Formula & Case & Method & Remark & Result \\
\hline
amorphous InGaZnO4 of low density (5.24 g/cm³) & O atom (bonded to 1 In and 3 Zn; 3.60 Å from the defect) at an O vacancy (charge +2; the missing O was bonded to 2 In and 2 Zn; nearest metals Zn at 2.3 Å, Zn at 3.1 Å, In at 3.1 Å and In at 3.2 Å) & LAK on r2SCAN geometries & such values missed their lab check; a learned potential made the glass & quadrupole coupling C_Q of ¹⁷O -4.24 MHz \\
amorphous mixed oxide of indium, gallium and zinc in the atomic proportions 1:4:1 & O atom (bonded to 1 In and 2 Ga; 2.63 Å from the defect) at an O vacancy holding one H (charge -1; as H on metal; the missing O was bonded to 1 In and 2 Ga; nearest metals Ga at 1.7 Å, In at 1.8 Å, Ga at 2.3 Å, Ga at 3.2 Å and Ga at 3.3 Å) & HSE06 on r2SCAN geometries & such values missed their lab check; a learned potential made the glass; metals trap two of the electrons, and in HSE06 such forms are almost never as stable as charge +1 & quadrupole coupling C_Q of ¹⁷O 4.67 MHz \\
amorphous In-Ga-Zn oxide (In:Ga:Zn = 3:1:2) & O atom (bonded to 2 In and 2 Zn at 2.00 to 2.16 Å), defect-free, quenched sample 1 & DFT (r2SCAN) & such values missed their lab check; a learned potential made the glass & quadrupole coupling C_Q of ¹⁷O -1.07 MHz; field-gradient asymmetry η 0.81 \\
amorphous mixed oxide of indium, gallium and zinc in the atomic proportions 1:3:6 & O atom (bonded to 1 Ga and 3 Zn; 2.76 Å from the defect) at an O vacancy (charge 0; the missing O was bonded to 2 Ga and 1 Zn; nearest metals Ga at 1.3 Å, Ga at 1.7 Å, Zn at 2.3 Å, Ga at 3.1 Å and Zn at 3.1 Å) & HSE06 on r2SCAN geometries & such values missed their lab check; a learned potential made the glass & quadrupole coupling C_Q of ¹⁷O 2.32 MHz \\
non-crystalline In-Ga oxide of metal composition In:Ga = 2:1 & O atom (bonded to 4 In; 3.23 Å from the defect) at interstitial H (charge -1; as a hydroxyl; nearest metals In at 2.5 Å, Ga at 2.5 Å, In at 2.6 Å, In at 2.6 Å and In at 2.9 Å) & LAK on r2SCAN geometries & such values missed their lab check; a learned potential made the glass; it may ionize in a larger cell; metals trap two of the electrons, and in HSE06 such forms are almost never as stable as charge +1; includes a lasting rearrangement of the glass & quadrupole coupling C_Q of ¹⁷O 3.57 MHz \\
amorphous mixed oxide of indium, gallium and zinc in the atomic proportions 2:2:1 & O atom (bonded to 1 Ga and 2 Zn at 1.82 to 1.97 Å), defect-free, quenched sample 6 & LAK on r2SCAN geometries & such values missed their lab check; a learned potential made the glass & quadrupole coupling C_Q of ¹⁷O 3.95 MHz \\
amorphous In-Zn oxide (In:Zn = 1:3) & O atom (bonded to 3 In and 1 Zn; 2.53 Å from the defect) at an O vacancy (charge +2; the missing O was bonded to 2 In and 1 Zn; nearest metals In at 2.3 Å, Zn at 2.3 Å, In at 2.7 Å, Zn at 2.8 Å and Zn at 2.9 Å) & DFT (r2SCAN) & such values missed their lab check; a learned potential made the glass & quadrupole coupling C_Q of ¹⁷O 1.89 MHz; field-gradient asymmetry η 0.84 \\
amorphous mixed oxide of indium, gallium and zinc in the atomic proportions 2:1:1 & O atom (bonded to 2 In and 1 Ga; 2.84 Å from the defect) at an O vacancy holding one H (charge -1; as H on metal; the missing O was bonded to 2 In and 1 Ga; nearest metals Ga at 1.5 Å, In at 1.7 Å, In at 2.3 Å, Ga at 3.8 Å and In at 3.9 Å) & LAK on r2SCAN geometries & such values missed their lab check; a learned potential made the glass; metals trap two of the electrons, and in HSE06 such forms are almost never as stable as charge +1 & quadrupole coupling C_Q of ¹⁷O 5.22 MHz \\